Simulation summary

PBEsol ΔSCF on r2SCAN+rVV10 geometries gives a surface Ti atom (bonded to H and 8 Si, and to Si of the adsorbate; 0.1 Å below the adsorbate-free surface's top heavy atom) beside intact adsorbed SiH2(NHtBu)2 on clean C54-TiSi2(001) (surface concentration Γ = 0.64 nm⁻²) (remark: its lab check passed, but had no case like this; the thin slab distorts; the surface is metastable, as it has a lower form; its calibration, in a metal, may not carry over; at best metastable, as a reacted form is lower) a Ti 2p3/2 binding energy (referenced to the Fermi level, calibrated to one measured line) of 453.74 eV.
HSE06 ΔSCF on r2SCAN+rVV10 geometries gives a surface Ti atom (bonded to 5 O, and to Cl of the adsorbate; 0.7 Å below the adsorbate-free surface's top heavy atom; one of 2 alike) beside intact adsorbed AlCl3 on TiO2(101) (anatase, clean surface) (surface concentration Γ = 0.86 nm⁻²) (remark: its lab check passed, but had no case like this; its calibration, in a metal, may not carry over; less sure for a transition metal in a compound) a Ti 2p3/2 BE (vs. E_vac of the adsorbate-free surface, one-point calibration to experiment) of 463.61 eV.